Calculated properties

MeCHO adsorbed on α-cristobalite SiO2(101) with 4.9 single silanols per nm², coverage 0.61 per nm², reacted: C2H5O2 (with OH from the surface, on Si)
functional: HSE06-D3//r²SCAN+rVV10
remark: the same calculation in r2SCAN+rVV10 missed its lab check; other products may be lower
reactive adsorption energy relative to the gas-phase molecule (negative = exothermic): -0.95 eV

AlEt3 adsorbed on bare Si(100), with buckled dimers (p(2×2)), coverage 0.85 per nm², reacted: split into AlC4H10 (on Si) and C2H5 (on Si), 1 Al-C bond opened
functional: r²SCAN+rVV10
remark: this method missed its lab check; counts from the monomer, though the vapour can be largely dimers; other products may be lower
reactive adsorption energy relative to the gas-phase molecule (negative = exothermic): -3.27 eV

Cr(CO)6 on a (2×2)-O overlayer at hcp hollows on Ru(0001), θ_O = 1/4 ML, coverage 0.99 per nm², reacted: split into CrC5O5 (on Ru) and CO (on Ru), 1 Cr-C bond opened
functional: rev-vdW-DF2
remark: not checked against measurements; other products may be lower
reactive adsorption energy relative to the gas-phase molecule (negative = exothermic): -2.95 eV

SiH2I2 adsorbate on a bare α-Al2O3(0001) slab, coverage 0.73 per nm², reacted: split into SiH (on O), H (on Al) and 2 × I (on Al), 1 Si-H and 2 I-Si bonds opened
functional: rev-vdW-DF2//r²SCAN+rVV10
remark: not checked against measurements; other products may be lower
reactive adsorption energy relative to the gas-phase molecule (negative = exothermic): -5.05 eV

HCl/hydroxylated m-HfO2(-111), OH density 2.3 nm⁻² terminal and 2.3 nm⁻² bridging, coverage 0.76 per nm², reacted: split into Cl (on Hf) and H (on O), 1 Cl-H bond opened
functional: rev-vdW-DF2//r²SCAN+rVV10
remark: not checked against measurements; other products may be lower
reactive adsorption energy relative to the gas-phase molecule (negative = exothermic): -1.46 eV

SiH4 on Ir(111) precovered with 0.25 ML O in fcc sites, (2×2) cell, coverage 0.98 per nm², reacted: split into SiH2 (on Ir and O) and 2 × H (on Ir), 2 Si-H bonds opened
functional: rev-vdW-DF2
remark: not checked against measurements; other products may be lower
reactive adsorption energy relative to the gas-phase molecule (negative = exothermic): -2.26 eV

Hf(NEt2)4 adsorbed on hydroxylated anatase TiO2(001), with 4.7 terminal OH per nm², coverage 0.39 per nm², reacted: HfC16H41N4 (with H from the surface, unbound)
functional: RPBE-D3//r²SCAN+rVV10
remark: not checked against measurements; the real surface's reconstruction is left out; other products may be lower
reactive adsorption energy relative to the gas-phase molecule (negative = exothermic): -2.26 eV

TiCl4 + clean bixbyite Y2O3(111) system, coverage 0.52 per nm², reacted: split into TiCl3 (on O) and Cl (on Y), 1 Ti-Cl bond opened
functional: ωB97M-V//r²SCAN+rVV10
remark: not checked against measurements; other products may be lower
reactive adsorption energy relative to the gas-phase molecule (negative = exothermic): -4.09 eV